Calculated properties

crystal  symmetry  system  theory  remark  result
the reaction SiI* → I* + Si* on Si-terminated MnP-type RhSi(011) (axes b < a < c)  -  -  harmonic transition-state theory on rev-vdW-DF2  this method missed its lab check on barriers  200 °C forward rate constant, log10(k/s⁻¹) 10.8; 300 °C forward rate constant, log10(k/s⁻¹) 11.1; 400 °C forward rate constant, log10(k/s⁻¹) 11.2; log₁₀(k_−1/s⁻¹), reverse step, per site with θ = 1 for each reacting adsorbate, T = 300 °C 7.9
HF(ads) → F(ads) + H(ads) on Mo(110) with 7.1 F atoms per nm² preadsorbed  -  1.12 nm² cell  rev-vdW-DF2  not checked against measurements; the layer rearranges into a higher form than its reference, and a lower one may exist; an adsorbed state may be short-lived  energy change of the surface reaction, each species adsorbed on its own -1.12 eV
one Hf atom on free-standing monolayer 1T-SnS2 with two S vacancies, one in each face and as close as they can be  -  -  r2SCAN+rVV10  this method missed its lab check  relative energy of the permeation transition state (reference: isolated atom) -6.15 eV; transition-state energy for passing through the sheet, relative to bulk Hf 0.54 eV; saddle-point energy for permeation through the sheet, relative to an adatom on the pristine sheet 0.46 eV
one Ca atom on a free-standing 1H-WS2 monolayer with a top-bottom S vacancy pair at the closest possible separation  -  -  rev-vdW-DF2 on r2SCAN+rVV10 geometries  not checked against measurements  out-of-plane migration barrier through the layer from the landing site 7.07 eV
2H-WS2 (P63/mmc) with Ta on 3.12% of the W sites (5.7×10²⁰ cm⁻³)  -  bulk layered crystal, periodic array of neutral dopants, at the undoped r2SCAN+rVV10 lattice, no spin-orbit coupling  LAK on r2SCAN+rVV10 geometries  the same calculation in HSE06 missed its lab check  c-axis optical effective mass of the pure host with the Fermi level rigidly shifted to give the same hole density 0.882 mₑ; hole optical effective mass perpendicular to c from the rigid bands of the pristine host at equal carrier density 0.690 mₑ
amorphous InGaZnO4  -  In atom (bonded to 5 O at 2.06 to 2.34 Å), defect-free, quenched sample 1  r2SCAN with semicore states  such values missed their lab check, which had only other elements; a learned potential made the glass  indium-115 quadrupolar coupling C_Q 271 MHz
alpha-quartz SiO2  P3221  O_i-O_i, charge -1, spin 1/2, about C1 symmetry, nucleus: O with 1 O at 1.31 Å and 1 Si at 2.03 Å, part of the defect and with the most spin  PBEsol on HSE06 geometries  -  ¹⁷O A_iso -21.9 MHz; anisotropic part b of the ¹⁷O hyperfine interaction (A∥ = a_iso + 2b) -83.5 MHz; N↑ − N↓ in the atom's Voronoi cell 0.487 electrons
second intermediate in the aqueous oxidation of the Si-Si bond of SiF3-SiH3 (a cluster model of silicon) by H2O2  -  3 further explicit waters, etchant at 1 mol/L, multistep oxidation; at this point: adduct  B3LYP-D4/C-PCM  -  Si(central)–Si(leaving) bond length 2.360 Å; internuclear separation R(Si–O) of the new bond 1.801 Å; angle θ between the newly formed bond and the bond to the leaving group (LG) 87 deg
SiHCl(ads) → SiCl(ads) + H(ads) on Si-terminated tetragonal WSi2(112)  -  -  harmonic transition-state theory on RPBE//rev-vdW-DF2  the barrier may be too low, as DFT didn't follow the whole path  200 °C forward rate constant, log10(k/s⁻¹) 6.7; 300 °C forward rate constant, log10(k/s⁻¹) 7.8; 400 °C forward rate constant, log10(k/s⁻¹) 8.5; log₁₀(k_−1/s⁻¹), reverse step, per site with θ = 1 for each reacting adsorbate, T = 300 °C 5.8
adsorbed CH2CH2OH on Rh(111)  -  -  RPBE//rev-vdW-DF2  the same calculation in rev-vdW-DF2 missed its lab check  ΔEf (vs. CH4(g), H2O(g), H2(g)) 2.63 eV
gas-phase dissociative ionization e⁻ + Ta(NEtMe)2 → Ta(NEtMe)⁺ (rearranged) + NEtMe + 2 e⁻  -  -  PBE0-D3(BJ)//ωB97X-D3(BJ)  not checked against measurements; a ground state's spin is unsure  thermodynamic energy threshold E_thr at 0 K 10.12 eV
Ru(0001)-(2×2) with 0.25 ML of O in hcp sites  -  surface Ru atom (bonded to 9 Ru, and to S of the adsorbate; 1.1 Å below the adsorbate-free surface's top heavy atom) beside intact adsorbed BuSH, coverage 0.99 per nm²  RPBE ΔSCF on r2SCAN+rVV10 geometries  its lab check passed, but had no case like this  binding energy Eb of the ruthenium 3d5/2 level with respect to the Fermi energy after calibration to one experimental line 279.68 eV; EB(Ru 3d5/2) − EB(substrate Ru 3d5/2) -0.32 eV
bixbyite In2O3  -  point defect Al_In, S6-symmetric In site, neutral, 1e20 defects/cm³  r2SCAN + T-matrix and Boltzmann transport  this method missed its lab check  mean phonon scattering rate at 0.5 THz due solely to defect-induced IFC changes 0.0049 ns⁻¹; mean phonon scattering rate at 1 THz due solely to defect-induced IFC changes 0.071 ns⁻¹; mean phonon scattering rate at 1.5 THz due solely to defect-induced IFC changes 0.38 ns⁻¹; mean phonon scattering rate at 2 THz due solely to defect-induced IFC changes 1.4 ns⁻¹; mean phonon scattering rate at 3 THz due solely to defect-induced IFC changes 15 ns⁻¹; mean phonon scattering rate at 4 THz due solely to defect-induced IFC changes 15 ns⁻¹
the reaction AlH(CH3)2Cl* + TiCl3* → Al(CH3)2Cl* + TiHCl3* on Al-terminated Al3Ti(110)  -  -  rev-vdW-DF2  this method missed its lab check; further bonds break past the saddle  activation energy relative to the separately adsorbed reactants 0.68 eV
cleavage of CH3NH* into CH3* and NH* on IrSi(011) terminated by Si (axis convention b < a < c)  -  -  RPBE//rev-vdW-DF2  -  activation barrier relative to the adsorbed reactant 2.83 eV
TiN  Fm-3m  in shear on (001) along [110], other stresses relaxed  DFT (r2SCAN)  -  Cauchy shear stress at 1.4% shear strain 2.58 GPa; Cauchy shear stress at 3.5% shear strain 6.39 GPa; Cauchy shear stress at 7% shear strain 12.5 GPa; Cauchy shear stress at 10.5% shear strain 18.5 GPa; Cauchy shear stress at 14% shear strain 24.2 GPa; Cauchy shear stress at 17.5% shear strain 29.3 GPa